Simulation summary

crystal & symmetry & system & method & result \\
\hline
GeAsSe & Pnna & O on Se's site & r2SCAN+rVV10 & nearest-neighbour O–Ge distance, charge state 0 1.81 angstrom; magnitude of the O displacement from its lattice site for defect charge 0 0.72 angstrom; nearest-neighbour O–Ge distance, charge state -2 1.82 angstrom; magnitude of the O displacement from its lattice site for defect charge -2 0.79 angstrom \\
alpha-GeSe & Pnma & O$_{\mathrm{i}}$ center & DD-RSH-CAM & nearest-neighbour O–Ge distance, charge state 0 1.73 angstrom; nearest-neighbour O–Ge distance, charge state -2 1.88 angstrom \\
diamond-cubic Ge & Fd-3m & interstitial O & r2SCAN meta-GGA & nearest-neighbour O–Ge distance, charge state 0 1.80 angstrom \\
cristobalite-like GeSe$_{2}$ & I-42d & O$_{\mathrm{i}}$ center & DD-RSH-CAM & nearest-neighbour O–Ge distance, charge state +2 1.77 angstrom; nearest-neighbour O–Ge distance, charge state -2 1.79 angstrom \\